Calculations on W substituted for Si at the (131) twin boundary in TiSi₂ (C54 structure) (2.74 solute atoms per nm², with a the shortest axis and c the longest) with r2SCAN + Landauer transport (remark: this method missed its lab check on pure metals' clean boundaries; may not be converged) yield a specific resistance added to the clean boundary's of 0.35 fΩ m², a specific resistance of 2.29 fΩ m², a mean electron reflection probability of 58.8 % and a Landauer conductance per area of 0.2568 ×10¹⁵ S/m².
With PBEsol + Landauer transport, we obtain for Ta at the Σ7 (321)[-111] symmetric tilt grain boundary in fcc Ir (substituting for Ir, 1.21 solute atoms per nm²) (remark: the same calculation in r2SCAN missed its lab check on pure metals' clean boundaries; may not be converged) a specific resistance added to the clean boundary's of 0.032 fΩ m², a specific resistance of 0.756 fΩ m², a mean electron reflection probability of 60.4 % and a Landauer conductance per area of 0.7992 ×10¹⁵ S/m².
With LAK + Landauer transport, we obtain for Al replacing Si at a (111) twin boundary in NiSi (MnP-type) (0.88 solute atoms per nm²) (remark: the same calculation in r2SCAN missed its lab check on pure metals' clean boundaries; the solute hardly binds there; the solute's site lies off the boundary plane; may not be converged) a specific resistance added to the clean boundary's of -0.010 fΩ m², a specific resistance of 1.62 fΩ m², a mean electron reflection probability of 49.6 % and a Landauer conductance per area of 0.3061 ×10¹⁵ S/m².
Calculations on Ti at the (221)[1-10] Σ9 STGB of bcc W (substituting for W, 1.11 solute atoms per nm²) with PBEsol + Landauer transport (remark: the same calculation in r2SCAN missed its lab check on pure metals' clean boundaries; may not be converged) yield a specific resistance added to the clean boundary's of 0.040 fΩ m², a specific resistance of 1.72 fΩ m², a mean electron reflection probability of 61.2 % and a Landauer conductance per area of 0.3560 ×10¹⁵ S/m².
With LAK + Landauer transport, we obtain for Zn in fcc Rh (at the Σ3 (112)[1-10] STGB) (substituting for Rh, 5.65 solute atoms per nm²) (remark: the same calculation in r2SCAN missed its lab check on pure metals' clean boundaries; may not be converged) a specific resistance added to the clean boundary's of 0.185 fΩ m², a specific resistance of 0.532 fΩ m², a mean electron reflection probability of 55.4 % and a Landauer conductance per area of 1.041 ×10¹⁵ S/m².
With r2SCAN + Landauer transport, we obtain for Ti substituting for Cu at the Σ5 (310)[001] symmetric tilt grain boundary in θ-CuAl2 (1.1 solute atoms per nm²) (remark: this method missed its lab check on pure metals' clean boundaries; may include another fault beside the boundary; a lower, rearranged form isn't counted; may not be converged) a specific resistance added to the clean boundary's of 0.265 fΩ m², a specific resistance of 0.767 fΩ m², a mean electron reflection probability of 41.5 % and a Landauer conductance per area of 0.5412 ×10¹⁵ S/m².
With LAK + Landauer transport, we obtain for N at the Σ11 (332)[1-10] symmetric tilt grain boundary in fcc Cu (interstitial, 0.83 solute atoms per nm²) (remark: the same calculation in r2SCAN missed its lab check on pure metals' clean boundaries; may not be converged) a specific resistance added to the clean boundary's of 0.098 fΩ m², a specific resistance of 0.284 fΩ m², a mean electron reflection probability of 24.2 % and a Landauer conductance per area of 0.8494 ×10¹⁵ S/m².
Calculations on Mg at the Σ11 STGB (boundary plane (332), tilt axis [1-10]) in fcc Al (substituting for Al, 2.67 solute atoms per nm²) with r2SCAN + Landauer transport (remark: this method missed its lab check on pure metals' clean boundaries; may not be converged) yield a specific resistance added to the clean boundary's of 0.002 fΩ m², a specific resistance of 0.369 fΩ m², a mean electron reflection probability of 33.9 % and a Landauer conductance per area of 0.9187 ×10¹⁵ S/m².
With LAK + Landauer transport, we obtain for Sn at the (11-23)[1-100] symmetric tilt grain boundary in hcp Ru (substituting for Ru, 1.21 solute atoms per nm²) (remark: the same calculation in r2SCAN missed its lab check on pure metals' clean boundaries; may not be converged) a specific resistance added to the clean boundary's of 0 fΩ m², a specific resistance of 0.656 fΩ m², a mean electron reflection probability of 53.5 % and a Landauer conductance per area of 0.8143 ×10¹⁵ S/m².
With PBEsol + Landauer transport, we obtain for Mo substituting for Ni at the Σ3 (111)[1-10] symmetric tilt grain boundary in CsCl-type NiAl (1.76 solute atoms per nm²) (remark: the same calculation in r2SCAN missed its lab check on pure metals' clean boundaries; may not be converged) a specific resistance added to the clean boundary's of 0.31 fΩ m², a specific resistance of 0.989 fΩ m², a mean electron reflection probability of 51.7 % and a Landauer conductance per area of 0.5227 ×10¹⁵ S/m².
Calculations on interstitial B at the Σ3 (112)[1-10] symmetric tilt grain boundary in L12 Al3Sc (0.61 solute atoms per nm²) with LAK + Landauer transport (remark: the same calculation in r2SCAN missed its lab check on pure metals' clean boundaries; may not be converged) yield a specific resistance added to the clean boundary's of 0.030 fΩ m², a specific resistance of 1.81 fΩ m², a mean electron reflection probability of 50.4 % and a Landauer conductance per area of 0.2788 ×10¹⁵ S/m².
With LAK + Landauer transport, we obtain for Cu at the (221)[1-10] Σ9 STGB of bcc Mo (substituting for Mo, 1.12 solute atoms per nm²) (remark: the same calculation in r2SCAN missed its lab check on pure metals' clean boundaries; may not be converged) a specific resistance added to the clean boundary's of -0.042 fΩ m², a specific resistance of 0.902 fΩ m², a mean electron reflection probability of 51.0 % and a Landauer conductance per area of 0.5646 ×10¹⁵ S/m².
Calculations on the Σ7(321)[-111] symmetric tilt GB of CsCl-type RuAl with Cu replacing Ru (3.0 solute atoms per nm²) with r2SCAN + Landauer transport (remark: this method missed its lab check on pure metals' clean boundaries; may not be converged) yield a specific resistance added to the clean boundary's of -0.11 fΩ m², a specific resistance of 1.01 fΩ m², a mean electron reflection probability of 58.0 % and a Landauer conductance per area of 0.5749 ×10¹⁵ S/m².
Calculations on Mo on the Co site at the Σ5 (310)[001] symmetric tilt GB in CaF₂-type CoSi₂ (1.12 solute atoms per nm²) with PBEsol + Landauer transport (remark: the same calculation in r2SCAN missed its lab check on pure metals' clean boundaries; a lower structure may exist; a lower, rearranged form isn't counted; may not be converged) yield a specific resistance added to the clean boundary's of 0.21 fΩ m², a specific resistance of 2.44 fΩ m², a mean electron reflection probability of 66.3 % and a Landauer conductance per area of 0.2722 ×10¹⁵ S/m².